Simulation summary

1. an extra Cu atom in amorphous Ta40W35Si25, relaxed from the largest voids, mean over sites: r²SCAN (remark: this method missed its lab check; a learned potential made the glass; other atoms move most in some hops; the glass settled further at some sites; single hops understate the barrier to diffusion) lowest hopping barrier (single jump) 1.24 eV, saddle-point energy of the lowest-barrier hop relative to bulk Cu 1.65 eV
2. Na interstitial in a-Ta36Si14N50, largest-void insertion with ionic relaxation, mean of the per-site values: RPBE on r2SCAN geometries (remark: the same calculation in r2SCAN missed its lab check; a learned potential made the glass; the glass settled further at some sites; other atoms move most in some hops; single hops understate the barrier to diffusion) lowest hopping barrier (single jump) 2.22 eV, saddle-point energy of the lowest-barrier hop relative to bulk Na 2.37 eV
3. Mo interstitial in a-Ta4N5, largest-void insertion with ionic relaxation, mean of the per-site values: r²SCAN (remark: this method missed its lab check; a learned potential made the glass; the glass settled further at some sites; single hops understate the barrier to diffusion) lowest hopping barrier (single jump) 1.55 eV, saddle-point energy of the lowest-barrier hop relative to bulk Mo 2.69 eV
4. Ge interstitial in a-WN, largest-void insertion with ionic relaxation, mean of the per-site values: PBEsol on r2SCAN geometries (remark: the same calculation in r2SCAN missed its lab check; a learned potential made the glass; some hops end in hardly any well; single hops understate the barrier to diffusion) lowest hopping barrier (single jump) 1.59 eV, saddle-point energy of the lowest-barrier hop relative to bulk Ge 2.44 eV
5. an extra Ru atom in amorphous W64B20N16, relaxed from the largest voids, mean over sites: RPBE on r2SCAN geometries (remark: the same calculation in r2SCAN missed its lab check; a learned potential made the glass; single hops understate the barrier to diffusion) lowest hopping barrier (single jump) 1.81 eV, saddle-point energy of the lowest-barrier hop relative to bulk Ru 2.48 eV
6. Al interstitial in a-Ni55W45, largest-void insertion with ionic relaxation, mean of the per-site values: RPBE on r2SCAN geometries (remark: the same calculation in r2SCAN missed its lab check; a learned potential made the glass; other atoms move most in some hops; single hops understate the barrier to diffusion) lowest hopping barrier (single jump) 2.11 eV
7. an extra W atom in amorphous Ru70Ta30, relaxed from the largest voids, mean over sites: RPBE on r2SCAN geometries (remark: the same calculation in r2SCAN missed its lab check; a learned potential made the glass; some hops end in hardly any well; single hops understate the barrier to diffusion) lowest hopping barrier (single jump) 1.86 eV
8. W interstitial in a-Ta36Si14N50, largest-void insertion with ionic relaxation, mean of the per-site values: RPBE on r2SCAN geometries (remark: the same calculation in r2SCAN missed its lab check; a learned potential made the glass; the glass settled further at some sites; a lower path may be missing; single hops understate the barrier to diffusion) lowest hopping barrier (single jump) 1.79 eV, saddle-point energy of the lowest-barrier hop relative to bulk W 3.19 eV